Computed values

Q: What does r2SCAN give for NiCuAg3 (P4/nmm)?
A: The formation enthalpy is 0.12 eV/atom.

Task: estimate the r2SCAN result for CoPd3 (Pm-3m).
Answer: theoretical bandgap energy 0.00 eV

Task: estimate the a learned potential, on a structure that the potential relaxed and DFT didn't result for ZrPt₂Se₄ (R-3m).
Answer: V_MLIP (MLIP-relaxed geometry, not DFT-relaxed) 24.69 A^3/atom, MLIP formation energy (MLIP-relaxed structure, no DFT relaxation) -0.647 eV/atom and MLIP energy above competing phases (MLIP-relaxed structure, no DFT relaxation) 219 meV atom⁻¹

Task: estimate the PBEsol result for BeMn₃Nb₂ (R-3m).
Answer: compression modulus 240 GPa

Q: What does r2SCAN give for L10 PdMn (P4/mmm)?
A: The maximum magnetic moment on an individual atom is 4.12 μ_B, the magnetization is 0.00 T, the spin polarization ratio at the Fermi energy (absolute value) is 0.00 % and the energetic preference for ferromagnetism over the lowest-lying alternative ordering is -162 meV per magnetic atom.
In the lab, PdMn (CuAuI type, P4/mmm) shows an ordered moment of 4.4 μB (for Mn, 298 K, neutron diffraction).

Task: estimate the r2SCAN result for B6O3N4 (Fdd2).
Answer: elastic shear modulus 47 GPa and modulus of elasticity in tension 120 GPa

Q: What does r2SCAN give for the (001) AuPtDy surface (I4mm)?
A: The E_surf is 1.26 J/m^2.

Q: What does r²SCAN+rVV10 give for ZrHfSe₂S₂ (P2/m)?
A: The formation enthalpy is -1.68 eV/atom.

Q: What does HSE06 give for GaFe₃O₆ (C2/c)?
A: The maximum magnetic moment on an individual atom is 4.04 μ_B, the magnetization is 0.27 T and the energetic preference for ferromagnetism over the lowest-lying alternative ordering is -123 meV per magnetic atom.

Task: estimate the r²SCAN+rVV10 result for GeB2Se5 (C2/c).
Answer: volume per atom 25.2 A^3/atom

Task: estimate the r2SCAN result for Rh₂V (Immm).
Answer: volume per atom 13.5 A^3/atom

Q: What does r²SCAN+rVV10 give for AgInO₅As (P-1)?
A: The volume per atom is 12.7 A^3/atom.

Task: estimate the r2SCAN result for the (100) facet of tulameenite (CuPt₂Fe).
Answer: E_surf 2.15 J/m^2

Q: What does r2SCAN give for AlMn₃NbHf (P6₃mc)?
A: The maximum magnetic moment on an individual atom is 3.01 μ_B, the magnetization is 0.00 T, the spin polarization ratio at the Fermi energy (absolute value) is 0.00 % and the energetic preference for ferromagnetism over the lowest-lying alternative ordering is -143 meV per magnetic atom.

Q: What does r2SCAN give for Nb₄As₃ (Cmcm)?
A: The net magnetic moment μ is 0.00 μ_B/atom.

Task: estimate the r2SCAN result for Ti3Fe3N (Fd-3m).
Answer: formation enthalpy -0.73 eV/atom

Q: What does r²SCAN, harmonic give for ScNiC2 (Amm2)?
A: The softest optical mode frequency at the Γ point (r2SCAN, negative for an unstable mode) is 218 cm-1, the highest zone-centre mode frequency from r²SCAN, neglecting LO–TO splitting is 1387 cm-1, the DFT (r2SCAN) frequency of the lowest-lying period-doubling lattice mode (imaginary taken as negative) is -77 cm-1, the r2SCAN imaginary soft-mode frequency (most negative value, 0 if none) is -77 cm-1 and the upper limit of the r2SCAN phonon spectrum is 1387 cm-1.

Task: estimate the r²SCAN+rVV10 result for ordered In₀.₂₅Ga₀.₇₅Sb (P-43m).
Answer: net magnetic moment μ 0.00 μ_B/atom

Q: What does r2SCAN give for Cr₉Cd₃TeS₁₅ (Pm)?
A: The compression modulus is 85 GPa.

Task: estimate the r2SCAN result for FeCaC₂ (Cc).
Answer: volume per atom 12.8 A^3/atom

Task: estimate the r2SCAN result for the (112) surface of NbV5Au2 (P-4m2).
Answer: E_surf 2.25 J/m^2

Task: estimate the r2SCAN result for hcp Re.
Answer: net magnetic moment μ 0.00 μ_B/atom

Q: What does r²SCAN+rVV10 give for ordered MoTe₁.₅Se₀.₅ (P3m1)?
A: The compression modulus is 42 GPa.

Task: estimate the r²SCAN+U+rVV10 result for Ti2As2O7 (C2/c) (no spin).
Answer: volume per atom 12.2 A^3/atom

Task: estimate the r²SCAN+rVV10 result for NiTeSe5 (P1).
Answer: crystal density 6.08 g/cm3, energy relative to competing phases 119 meV atom⁻¹, cohesive energy of the solid 3.02 eV/atom and DOS at E_F 0.37 per eV per atom

Task: estimate the r2SCAN result for Ru₂ZnO₅ (Imm2).
Answer: formation enthalpy -1.17 eV/atom

Task: estimate the HSE06 result for Ba2Tc2O3(PO4)2 (R-3m).
Answer: volume per atom 15.1 A^3/atom

Q: What does r2SCAN give for SnSr₄O₅ (P-1)?
A: The formation enthalpy is -2.64 eV/atom.

Q: What does r²SCAN+U give for Al2VO4 (Pma2)?
A: The elastic shear modulus is 111 GPa and the modulus of elasticity in tension is 284 GPa.

Task: estimate the a learned potential, on a structure that the potential relaxed and DFT didn't result for W₂ZrO₇ (P2₁).
Answer: V_MLIP (MLIP-relaxed geometry, not DFT-relaxed) 11.80 A^3/atom, MLIP formation energy (MLIP-relaxed structure, no DFT relaxation) -2.604 eV/atom and MLIP energy above competing phases (MLIP-relaxed structure, no DFT relaxation) 46 meV atom⁻¹

Q: What does r²SCAN+rVV10 give for Au₃YS₃ (P6₃/mmc)?
A: The crystal density is 7.97 g/cm3, the energy relative to competing phases is 226 meV atom⁻¹ and the cohesive energy of the solid is 4.25 eV/atom.

Task: estimate the r2SCAN result for CuGaMoO5 (Pca21).
Answer: crystal density 5.01 g/cm3 and cohesive energy of the solid 5.05 eV/atom